At the HSE06 level, cubic AuF6Rb2Rh (Fm-3m) (keeping the Rb2AgRhF6 lattice) shows a m_e* of 0.64 m0.